First-principles data

[r2SCAN+rVV10] GeSi2P4 in P-1: formation energy = -0.09 eV/atom
[DFT (r2SCAN)] LiO2Y in Pnma: magnetic moment = 0.00 μB/atom
[diffusion Monte Carlo on cohesion (with LDA's fixed nodes, against r2SCAN)] CdZnTe2 in P-4m2: correction by diffusion Monte Carlo to the cohesive energy = 0.07 eV per atom
[DFT (r2SCAN)] Nb3Ge5 in C2/c: magnetic moment = 0.00 μB/atom
[DFT (r2SCAN)] GaSbO4 in Pnc2, no spin: density = 6.68 g/cm³, cohesive energy = 4.57 eV/atom [experimental value: GaSbO4 (rutile, P42/mnm): density = 6.54 g/cm³]
[DFT (r2SCAN)] BiCr2O5 in P212121, (001) surface: surface energy = 1.05 J/m2
[r2SCAN+rVV10] ZrOS in P213: magnetic moment = 0.00 μB/atom
[r2SCAN+rVV10] Ag2CuO4Sb in C2/m (remark: the magnetic order is undecided): largest atomic moment = 0.67 μB, magnetisation = 0.00 T, size of the spin polarisation at Fermi level = 0.00 %, lead of parallel spins over the best other order = -4 meV per magnetic atom